{"formula": "Mg5PdAu2", "sg": "Pbam, No. 55", "xc": "r²SCAN", "mean Bader basin volume (Mg) [Å³]": 6.4, "mean Bader basin volume (Pd) [Å³]": 35.8, "mean Bader basin volume (Au) [Å³]": 37.5}
{"formula": "LaAuZn2", "sg": "Amm2, No. 38", "xc": "r²SCAN", "mean Bader basin volume (La) [Å³]": 21.9, "mean Bader basin volume (Au) [Å³]": 25.4, "mean Bader basin volume (Zn) [Å³]": 17.5}
{"formula": "C20H28N6O6S2", "sg": "P-1, No. 2", "xc": "r²SCAN+rVV10", "mean Bader basin volume (C) [Å³]": 10.1, "mean Bader basin volume (H) [Å³]": 5.1, "mean Bader basin volume (O) [Å³]": 16.8, "mean Bader basin volume (N) [Å³]": 17.3, "mean Bader basin volume (S) [Å³]": 5.1}
{"formula": "CaRhIrP2", "sg": "P3221, No. 154", "xc": "r²SCAN", "mean Bader basin volume (Ca) [Å³]": 13.6, "mean Bader basin volume (Rh) [Å³]": 18.1, "mean Bader basin volume (Ir) [Å³]": 22.9, "mean Bader basin volume (P) [Å³]": 17.0}
{"formula": "Nb4Ni4Si7", "sg": "I4/mmm", "xc": "r²SCAN", "mean Bader basin volume (Nb) [Å³]": 14.0, "mean Bader basin volume (Ni) [Å³]": 11.6, "mean Bader basin volume (Si) [Å³]": 13.4}
{"formula": "La2RuPt3Ge4", "sg": "P-4m2, No. 115", "xc": "r²SCAN", "mean Bader basin volume (La) [Å³]": 20.7, "mean Bader basin volume (Ru) [Å³]": 19.3, "mean Bader basin volume (Pt) [Å³]": 22.8, "mean Bader basin volume (Ge) [Å³]": 15.5}
{"formula": "ZrCoRhIn", "sg": "F-43m, No. 216", "xc": "r²SCAN", "mean Bader basin volume (Zr) [Å³]": 13.3, "mean Bader basin volume (Co) [Å³]": 15.0, "mean Bader basin volume (Rh) [Å³]": 20.3, "mean Bader basin volume (In) [Å³]": 16.9}
{"formula": "Ca2LaMn2O7", "sg": "Cmcm, No. 63", "xc": "r²SCAN+U", "mean Bader basin volume (Ca) [Å³]": 11.9, "mean Bader basin volume (La) [Å³]": 16.9, "mean Bader basin volume (Mn) [Å³]": 6.8, "mean Bader basin volume (O) [Å³]": 12.6}